Computed values

According to isotropic Eliashberg theory in PBEsol, BaPtAs [P63/mmc] has a superconducting critical temperature T<sub>c</sub> from the isotropic Eliashberg equations of 5.9 K. At the isotropic Eliashberg theory in PBEsol level, MnP-type ZrTe shows a superconducting critical temperature T<sub>c</sub> from the isotropic Eliashberg equations of 0.0 K. At the isotropic Eliashberg theory in PBEsol level, In2Pb4Sn [R-3m] shows a superconducting critical temperature T<sub>c</sub> from the isotropic Eliashberg equations of 5.4 K. According to isotropic Eliashberg theory in PBEsol, RuIrBe<sub>2</sub> [Fm-3m] has a superconducting critical temperature T<sub>c</sub> from the isotropic Eliashberg equations of 4.1 K. According to isotropic Eliashberg theory in PBEsol, Zr<sub>4</sub>CuGe [I422] has a superconducting critical temperature T<sub>c</sub> from the isotropic Eliashberg equations of 3.9 K. At the isotropic Eliashberg theory in PBEsol level, BaCu2P2 [I4/mmm] shows a superconducting critical temperature T<sub>c</sub> from the isotropic Eliashberg equations of 1.1 K. According to isotropic Eliashberg theory in PBEsol, Rh<sub>2</sub>AgSn [Fm-3m] has a superconducting critical temperature T<sub>c</sub> from the isotropic Eliashberg equations of 0.0 K. According to isotropic Eliashberg theory in PBEsol, BaRu<sub>2</sub>P<sub>2</sub> [I4/mmm] has a superconducting critical temperature T<sub>c</sub> from the isotropic Eliashberg equations of 0.0 K. At the isotropic Eliashberg theory in PBEsol level, Pd<sub>2</sub>BiSb [P-6m2] shows a superconducting critical temperature T<sub>c</sub> from the isotropic Eliashberg equations of 0.7 K. According to isotropic Eliashberg theory in PBEsol, LiSn [I2<sub>1</sub>3] has a superconducting critical temperature T<sub>c</sub> from the isotropic Eliashberg equations of 3.2 K. According to isotropic Eliashberg theory in PBEsol, Y<sub>4</sub>CuS<sub>3</sub> [I4/mmm] has a superconducting critical temperature T<sub>c</sub> from the isotropic Eliashberg equations of 0.3 K. At the isotropic Eliashberg theory in PBEsol level, SrPdSi [P213] shows a superconducting critical temperature T<sub>c</sub> from the isotropic Eliashberg equations of 0.0 K. At the isotropic Eliashberg theory in PBEsol level, Sc<sub>2</sub>ReTc<sub>3</sub> [P6<sub>3</sub>/mmc] shows a superconducting critical temperature T<sub>c</sub> from the isotropic Eliashberg equations of 13.0 K. According to isotropic Eliashberg theory in PBEsol, LiAl7 [Fm-3m] has a superconducting critical temperature T<sub>c</sub> from the isotropic Eliashberg equations of 0.7 K. According to isotropic Eliashberg theory in PBEsol, Li2IrIn [F-43m] has a superconducting critical temperature T<sub>c</sub> from the isotropic Eliashberg equations of 0.0 K. According to isotropic Eliashberg theory in PBEsol, Ru2BeAl [Fm-3m] has a superconducting critical temperature T<sub>c</sub> from the isotropic Eliashberg equations of 8.0 K.